With HSE06, we obtain for Mg2SeS (#166) a calculated least direct gap of 3.75 eV.
Calculations on MgLiKTe2 (#119) with r2SCAN yield a density of 3.47 g/cm³, an energy above competing phases of -17 meV/atom and a cohesive energy of 2.95 eV/atom.
Calculations on RbBr5 (P4bm) with r²SCAN+rVV10 yield a volume of 32.9 Å³/atom.
With r2SCAN, we obtain for GaCoMn (#164) a calculated band gap of 0.00 eV.
Calculations on Hg2OI (P2/m) with HSE06 yield a calculated least direct gap of 2.43 eV.
With r2SCAN, we obtain for YMnAl (Amm2) a formation energy of -0.36 eV/atom.
With r²SCAN+rVV10, we obtain for MnLiGeF7 (#5) a density of 3.95 g/cm³, an energy above competing phases of 31 meV/atom and a cohesive energy of 4.42 eV/atom.
Calculations on Pd3NiRb4F12 (#166) with r²SCAN+U yield a largest atomic moment of 1.70 μB and a magnetisation of 0.00 T.
Calculations on Cr2VC2 (#63) with r2SCAN yield a density of 6.24 g/cm³.
With HSE06, we obtain for Li2C2O4 (#14) a calculated least direct gap of 5.30 eV, a density of 2.22 g/cm³ and an energy above competing phases of 82 meV/atom.
With r2SCAN, we obtain for Pd2Na2O3 (#2) a net magnetic moment of 0.00 μB/atom.
With r2SCAN, we obtain for SnRhBa (#194) a density of 6.68 g/cm³, a cohesive energy of 4.12 eV/atom and a states at Fermi level of 0.74 per eV per atom.
With r²SCAN+rVV10, we obtain for TaInCl6 (#15) a formation energy of -1.53 eV/atom.
With r2SCAN, we obtain for Tl5BiO4 (P1) (no spin) a calculated least direct gap of 1.43 eV.
Calculations on NaAlS2 (R-3m) with r²SCAN+rVV10 yield a net magnetic moment of 0.00 μB/atom.
With r2SCAN, we obtain for Na11O4N (#87) a density of 2.47 g/cm³, an energy above competing phases of 121 meV/atom and a cohesive energy of 2.66 eV/atom.
Calculations on K2NiSb2 (Cmcm) with r2SCAN yield a density of 4.05 g/cm³ and a cohesive energy of 2.73 eV/atom.
With r2SCAN, we obtain for Tl3POS3 (#2) a volume of 25.9 Å³/atom.
Calculations on CuYbTeF (#129) with HSE06 yield a calculated band gap of 2.42 eV.
Calculations on Mg3Th2Y (#164) with r2SCAN yield a volume of 28.1 Å³/atom.
Calculations on Co2K5F12 (#12) with HSE06 yield a band gap by HSE06 of 2.13 eV.
With r2SCAN, we obtain for WTaTi2C4 (#194) a formation energy of -0.73 eV/atom.
With HSE06, we obtain for Tl2SeCl4 (#123) a calculated least direct gap of 2.72 eV.
Calculations on Au8MgSb (#83) with r²SCAN+rVV10 yield a net magnetic moment of 0.00 μB/atom.